First-principles data

[LAK with a full core hole on r2SCAN geometries] amorphous In-Ga-Zn-O (In:Ga:Zn = 3:1:1), O atom (of a hydroxyl; neighbours Zn at 1.98 Å (which has 4 O), In at 2.10 Å (5 O); H at 0.973 Å; 0.97 Å from the defect) at interstitial H (charge +1; as a hydroxyl; nearest metals Zn at 2.4 Å, In at 2.6 Å, In at 2.7 Å, In at 2.8 Å and In at 3.4 Å) (remark: such values missed their lab check; a learned potential made the glass): defect-induced shift of the same atom's O K-edge onset = 2.31 eV, O K-edge XAS centroid shift vs. the same atom in the defect-free structure = 0.86 eV
[binary-encounter-Bethe (BEB) theory on G0W0 levels//ωB97X-D3(BJ)] gaseous GeCl(NH2)2, name: diamidochlorogermanium (remark: not checked against measurements): electron-impact total ionization cross section (TICS) at 70 eV = 12.7 Å², electron-impact total ionization cross section (TICS) at 100 eV = 12.2 Å², electron-impact total ionization cross section (TICS) at 200 eV = 9.43 Å², electron-impact total ionization cross section (TICS) at 500 eV = 5.43 Å², electron-impact total ionization cross section (TICS) at 1000 eV = 3.26 Å²
[binary-encounter-Bethe (BEB) theory on Hartree-Fock orbitals with an ωB97M-V threshold] gaseous SiEt(NMe2), name: (dimethylamido)(ethyl)silicon (remark: this method missed its lab check): σ_max (total electron-impact ionization) = 16.8 Å²
[LAK ΔSCF on r2SCAN geometries] amorphous indium-gallium oxide (3:1 In:Ga), In atom (neighbours O at 2.06, 2.13, 2.14 and 2.32 Å; H at 1.95 Å; nearest metal In at 3.33 Å; 1.95 Å from the defect) at interstitial H (charge -1; as H on metal; nearest metals In at 2.0 Å, In at 2.1 Å, In at 2.1 Å, In at 2.4 Å and In at 4.0 Å) (remark: not checked against measurements; a learned potential made the glass; usually not the lowest form at this charge; without the cell's charged background, about 0.2 eV higher per unit of positive charge): In 3d XPS binding energy shift vs. the mean over In atoms in the defect-free film = 0.21 eV
[DFT (PBEsol)] InGaZnO4 (amorphous, surface OH: 6.9 nm⁻²), band of the O-H stretch of weakly hydrogen-bonded OH bonded to Ga (one mode per cell) at the reacting site after the step O-HfCl3* + H2O → O-HfCl2(OH)* + HCl (earlier: HfCl4 binds at O-H and loses Cl as HCl), 1.2 nm² cell (remark: one small patch, and a learned potential made the glass; other bonds also changed, which the equation doesn't show; the product may have lower forms): bond length averaged over the stretching bonds = 0.982 Å
[r2SCAN on HSE06 geometries] A-lanthanum(III) oxide, complex formed by silicon substituting for lanthanum and an oxygen self-interstitial, charge 0, spin 1/2, about C1 symmetry, nucleus: La with 8 O at 2.40 to 2.80 Å, 2.79 Å from the atom with the most spin, mean of 2 alike (remark: this charge is never the stable one): net spin within the atom's Voronoi cell = -0.007 electrons
[optB88-vdW//rev-vdW-DF2] the reaction SiH3N(CH3)2* → N(CH3)2* + SiH3* on Si-terminated IrSi(011) (axes b < a < c) precovered with 7.6 Si per nm², 1.57 nm² cell (remark: the same calculation in rev-vdW-DF2 missed its lab check on clean surfaces' barriers): Ea from the adsorbed reactant = 0.39 eV, Ea,app (from the gas-phase reactant) = -0.63 eV
[harmonic transition-state theory on optB88-vdW//rev-vdW-DF2] transfer of one hydrogen atom from SiH3CH3* to the surface, leaving SiH2CH3*, on Cl-modified CoSi(100) (Co/Si-terminated, 8.5 preadsorbed Cl/nm²), 1.17 nm² cell (remark: the same calculation in rev-vdW-DF2 missed its lab check on clean surfaces' barriers; the surface itself rearranges; the layer rearranges into a higher form than its reference, and a lower one may exist): log10 of the site-normalized backward rate constant in s⁻¹ at unit coverages, 300 °C = 9.2
[BEEF-vdW on rev-vdW-DF2 geometries] hydroxylated monoclinic ZrO2(-111) surface carrying 4.5 bridging OH per nm², ordered monolayer of the aminosilane C22H49NSi (O-H* + R-SiMe2(NMe2) → O-SiMe2R* + HNMe2, R = octadecyl), 2.25 molecules per nm², 1 per cell (remark: not checked against measurements; includes a rearrangement of the surface): per-molecule reaction energy ΔEr (from the uncoated surface and gaseous reactant, ΔEr < 0 favorable) = -2.08 eV
[r2SCAN with half a core hole] amorphous indium-gallium oxide (1:2 In:Ga), O atom (neighbours Ga at 1.84 Å (which has 4 O), Ga at 1.87 Å (5 O), Ga at 1.89 Å (6 O)), defect-free, quenched sample 6, 1 eV broadening, energy scale calibrated to ZnO's measured peak (remark: such values missed their lab check; a learned potential made the glass): E_onset (O K-edge, σ = 0.25 Mb) = 533.00 eV, center of gravity of the O K-edge absorption from 528 to 548 eV = 540.00 eV, 1st peak energy in O K-XANES (of 2 peaks) = 534.8 eV, O K-edge photoabsorption peak location (no. 2 of 2) = 541.9 eV
[r2SCAN-D4/SMD//B3LYP-D4] attack of aqueous OH⁻, accompanied by N(CH3)4⁺, that breaks the Ge–Ge bond of the Ge cluster model GeH2(OH)-GeH3, 3 further explicit waters, etchant at 1 mol/L, its parts already together, associative path (remark: this method missed its lab check; the change with temperature is unreliable; ωB97M-V's barriers for Ge and SiGe are far above those from measured etch rates): log10(k_Eyring/s⁻¹) per bond at 80 °C with 1 mol/L pre-associated etchant = 1.9
[r2SCAN+rVV10//rev-vdW-DF2] PtF6* on Si-terminated PtSi(011) (b < a < c) at a preadsorbed Pt coverage of 17.7 nm⁻², 1.58 nm² cell (remark: the same calculation in rev-vdW-DF2 missed its lab check on clean surfaces; an adsorbed state may be short-lived; it may split as it lands): adsorption energy relative to that on the clean surface (positive = destabilized) = 2.80 eV
[r2SCAN on HSE06 geometries] ferroelectric orthorhombic hafnium dioxide, titanium substituting for hafnium, charge -1, spin 1/2, about C1 symmetry (remark: the electron may be partly the host's own): total spin population on the Hf atoms = 0.03 electrons, total spin population on the O atoms = 0.07 electrons, total spin population on the Ti atoms = 0.89 electrons
[HSE06 on r2SCAN geometries] amorphous form of Ga2O3, O atom (bonded to 4 Ga; 3.74 Å from the defect) at an O vacancy (charge +2; the missing O was bonded to 3 Ga; nearest metals Ga at 1.9 Å, Ga at 1.9 Å, Ga at 2.0 Å, Ga at 3.1 Å and Ga at 3.2 Å) (remark: such values missed their lab check; a learned potential made the glass): nuclear quadrupole coupling constant C_Q of ¹⁷O = 2.57 MHz
[DFT (r2SCAN)] Mo in Im-3m, W-F pair (W on Mo's site and F off-centre on a vacant Mo site), 108-site supercell: W–F distance in the lowest-energy configuration found = 4.17 Å
[r2SCAN with half a core hole] amorphous gallium-zinc oxide (1:5 Ga:Zn), O atom (of a hydroxyl; neighbours Zn at 2.01 Å (which has 4 O), Zn at 2.05 Å (4 O), Zn at 2.16 Å (4 O); H at 1.002 Å; 1.0 Å from the defect) at interstitial H (charge +1; as a hydroxyl; nearest metals Zn at 2.3 Å, Zn at 2.3 Å, Zn at 2.4 Å, Zn at 2.6 Å and Zn at 2.9 Å), 1 eV broadening, energy scale calibrated to ZnO's measured peak (remark: not checked against measurements; a learned potential made the glass): O K-edge XAS peak cross-section (1st of 3 peaks) = 0.90 Mb, oxygen K-edge photoabsorption cross section at peak 2 of 3 = 1.49 Mb, σ_abs at the 3rd of 3 O K-edge peaks = 0.47 Mb